Computed values

[r2SCAN] tetragonal Ag1 Ga2 Pt3 (P4/mmm, No. 123): resistivity–mean free path product along the worst axis = 13.5 ×10⁻¹⁶ Ω m²
[r2SCAN+rVV10 shifted to the HSE06 gap] monoclinic Ge1 Li1 Sc1 Se3 (P2_1/m, No. 11): refractive index n (λ → ∞) = 2.92, ε∞ = 8.55, optical constant n at 589 nm = 3.39, long-wavelength birefringence = 0.386, 589 nm birefringence = 0.715, E_onset (direct absorption, α = 1/μm) = 1.77 eV
[r2SCAN] tetragonal In3 Ti12 Zn1 (P4/mmm, No. 123): per-atom electron population of the occupied In(5p) states = 2.9, occupied In 5p band centre relative to EF = -2.45 eV
[r2SCAN] orthorhombic In5 Mg1 Zr2 (Pbam, No. 55): real part of the dielectric function at 633 nm = 7.8, imaginary permittivity ε″ at 633 nm = 24
[r2SCAN] monoclinic Ag1 Au3 Ca2 (Cm, No. 8): bandwidth of hyperbolic dispersion = 0.00 eV, average interband ε₂ between 800 and 2500 nm = 23
[r2SCAN] tetragonal Al2 Cr1 Ni9 (P4/mmm, No. 123): elastic stiffness constant C11 = 283 GPa, elastic stiffness constant C12 = 161 GPa, elastic stiffness constant C13 = 159 GPa, elastic stiffness constant C33 = 281 GPa, elastic stiffness constant C44 = 145 GPa, elastic stiffness constant C66 = 145 GPa
[r2SCAN] tetragonal Ru3 Zr5 (P4/mmm, No. 123): elastic shear modulus = 71.1 GPa, tensile modulus = 185 GPa, Poisson's ratio = 0.30, mass density = 8.48 g/cm3, bulk modulus (K) = 154 GPa, universal anisotropy factor AU = 0.31
[r2SCAN+rVV10] orthorhombic Cs2 P2 Tc1 (Ibam, No. 72): plasma frequency ωp = 1.86 eV, Fermi velocity vF (rms) = 2.60 ×10⁵ m/s, ρ·λ = 43.3 ×10⁻¹⁶ Ω m², smallest principal plasma frequency = 0.47 eV, ωp,max = 3.09 eV, best-axis ρλ = 17.1 ×10⁻¹⁶ Ω m²